Computed values

PBEsol + Landauer transport gives Co solute at the (10-11)[1-210] STGB in hcp Ru (dopant on Ru site, 7.6 dopant atoms/nm²) (remark: the same calculation in r2SCAN missed its lab check on pure metals' clean boundaries; the functionals differ widely on the added resistance; what a magnetic solute adds depends strongly on the functional; the functionals differ on the solute's moment; may not be converged; its magnetic state is unsure) a specific resistance of one spin channel alone (spin up) of 0.620 fΩ m² and a specific resistance of one spin channel alone (spin down) of 0.620 fΩ m².

PBEsol + Landauer transport gives the Al-terminated θ-CuAl2(110) / 4 atomic planes of hcp Ti(0001) / Al-terminated θ-CuAl2(110) junction (layers bottom-up, 1:3:1 surface cells, max. strain 3.7%, close-packed directions parallel) (remark: the same calculation in r2SCAN missed its lab check on sharp joins of pure metals; an idealized interface; its magnetic state is unsure) a specific resistance of one spin channel alone (spin up) of 8.00 fΩ m² and a specific resistance of one spin channel alone (spin down) of 8.00 fΩ m².

PBEsol + Landauer transport gives Mn at the Σ9 (221)[1-10] symmetric tilt grain boundary in fcc Cu (dopant on Cu site, 5.21 dopant atoms/nm²) (remark: the same calculation in r2SCAN missed its lab check on pure metals' clean boundaries; what a magnetic solute adds depends strongly on the functional; may not be converged) a specific resistance of one spin channel alone (spin up) of 0.547 fΩ m² and a specific resistance of one spin channel alone (spin down) of 1.04 fΩ m².

LDA + Landauer transport gives the hcp Ru(0001) / 7.2 O atoms per nm² / CsCl-type RuAl(110) junction (stacking listed from the bottom, 15:8 coincidence supercell, up to 2% strain, close-packed rows aligned) (remark: the same calculation in r2SCAN missed its lab check on sharp joins of pure metals; an idealized interface; its magnetic state is unsure; a lower structure may exist) a specific resistance of one spin channel alone (spin up) of 3.19 fΩ m² and a specific resistance of one spin channel alone (spin down) of 3.19 fΩ m².

LDA + Landauer transport gives the fcc Rh(111)/F (3.6 atoms/nm²)/fcc Rh(111) interface (bottom layer named first, in-plane close-packed rows parallel, upper lead aligned with lower lead) (remark: the same calculation in r2SCAN missed its lab check on sharp joins of pure metals; an idealized interface; its magnetic state is unsure) a specific resistance of one spin channel alone (spin up) of 0.335 fΩ m² and a specific resistance of one spin channel alone (spin down) of 0.335 fΩ m².

LDA + Landauer transport predicts that Co in bcc W (at the Σ7 (321)[-111] STGB) (dopant on W site, 1.06 dopant atoms/nm²) (remark: the same calculation in r2SCAN missed its lab check on pure metals' clean boundaries; what a magnetic solute adds depends strongly on the functional; the functionals differ on the solute's moment; may not be converged; its magnetic state is unsure) has a specific resistance of one spin channel alone (spin up) of 2.22 fΩ m² and a specific resistance of one spin channel alone (spin down) of 2.22 fΩ m².

PBEsol + Landauer transport predicts that Co substituting for Al at the Σ3 (111)[1-10] symmetric tilt grain boundary in CsCl-type NiAl (1.76 solute atoms per nm²) (remark: the same calculation in r2SCAN missed its lab check on pure metals' clean boundaries; what a magnetic solute adds depends strongly on the functional; may not be converged) has a specific resistance of one spin channel alone (spin up) of 1.77 fΩ m² and a specific resistance of one spin channel alone (spin down) of 2.54 fΩ m².

r²SCAN + Landauer transport predicts that manganese on the Ru sublattice at the Σ3 (111)[1-10] symmetric tilt grain boundary in RuAl with the CsCl structure (solute coverage of 3.24 nm⁻²) (remark: this method missed its lab check on pure metals' clean boundaries; the functionals differ widely on the added resistance; what a magnetic solute adds depends strongly on the functional; may not be converged) has a specific resistance of one spin channel alone (spin up) of 2.35 fΩ m² and a specific resistance of one spin channel alone (spin down) of 4.83 fΩ m².

PBEsol + Landauer transport gives the MoSi₂(110)/Cl/MoSi₂(110) contact (C11b leads, 11.3 Cl atoms/nm²) (from bottom to top, no twist between close-packed directions) (remark: the same calculation in r2SCAN missed its lab check on sharp joins of pure metals; an idealized interface; sensitive to the cell, as the crystal has few channels) a specific resistance of one spin channel alone (spin up) of 170 fΩ m² and a specific resistance of one spin channel alone (spin down) of 153 fΩ m².

PBEsol + Landauer transport predicts that the interface between two B20 CoSi(001) slabs with 7.8 interfacial O atoms per nm² (from bottom to top, no twist between close-packed directions) (remark: the same calculation in r2SCAN missed its lab check on sharp joins of pure metals; an idealized interface; sensitive to the cell, as the crystal has few channels; its magnetic state is unsure; a lower structure may exist) has a specific resistance of one spin channel alone (spin up) of 52.8 fΩ m² and a specific resistance of one spin channel alone (spin down) of 76.1 fΩ m².

PBEsol + Landauer transport predicts that a melt-quenched WO₂ interlayer about 7 Å thick between bcc W(110) electrodes (3 small samples computed, value for the lowest in energy, bottom layer written first and top layer last, close-packed atomic rows parallel) (remark: the same calculation in r2SCAN missed its lab check on sharp joins of pure metals; a learned potential made the glass; the film has reacted with the leads) has a specific resistance of one spin channel alone (spin up) of 16.6 fΩ m² and a specific resistance of one spin channel alone (spin down) of 14.4 fΩ m².

PBEsol + Landauer transport predicts that the interface formed by joining the bcc tungsten (110) and B20 CoSi (001) surfaces (stacking from bottom to top, 8:3 coincidence cell, strain ≤ 1.9%, close-packed rows rotated by 10° from one crystal to the next) (remark: the same calculation in r2SCAN missed its lab check on sharp joins of pure metals; an idealized interface; sensitive to the cell, as the crystal has few channels; its magnetic state is unsure) has a specific resistance of one spin channel alone (spin up) of 42.6 fΩ m² and a specific resistance of one spin channel alone (spin down) of 42.6 fΩ m².

PBEsol + Landauer transport gives the C40 VSi2(0001) / 2.8 O atoms per nm² / C40 VSi2(0001) junction (listed from the bottom up, close-packed rows parallel) (remark: the same calculation in r2SCAN missed its lab check on sharp joins of pure metals; an idealized interface; its magnetic state is unsure) a specific resistance of one spin channel alone (spin up) of 3.52 fΩ m² and a specific resistance of one spin channel alone (spin down) of 3.53 fΩ m².

PBEsol + Landauer transport gives a melt-quenched MoO₃ interlayer about 7 Å thick between bcc Mo(110) electrodes (3 small samples computed, value for the lowest in energy, bottom layer written first and top layer last, close-packed atomic rows parallel) (remark: the same calculation in r2SCAN missed its lab check on sharp joins of pure metals; a learned potential made the glass; the film has reacted with the leads; its magnetic state is unsure) a specific resistance of one spin channel alone (spin up) of 11.3 fΩ m² and a specific resistance of one spin channel alone (spin down) of 12.6 fΩ m².

r²SCAN + Landauer transport predicts that Ti on the Al site at the Σ5 (210)[001] symmetric tilt grain boundary of L1_2 Al₃Sc (solute coverage of 2.68 nm⁻²) (remark: this method missed its lab check on pure metals' clean boundaries; what a magnetic solute adds depends strongly on the functional; the functionals differ on the solute's moment; may not be converged) has a specific resistance of one spin channel alone (spin up) of 4.83 fΩ m² and a specific resistance of one spin channel alone (spin down) of 4.42 fΩ m².

r²SCAN + Landauer transport predicts that a melt-quenched Ti₂ON interlayer about 10 Å thick between bcc Mo(110) electrodes (3 small samples computed, value for the lowest in energy, bottom layer written first and top layer last, close-packed atomic rows parallel) (remark: this method missed its lab check on sharp joins of pure metals; a learned potential made the glass) has a specific resistance of one spin channel alone (spin up) of 8.24 fΩ m² and a specific resistance of one spin channel alone (spin down) of 8.54 fΩ m².